1. AgAuMn [I4mm, no. 107], (100) surface, 6.6 Å thick: DFT (PBEsol) surface energy 1.53 J/m2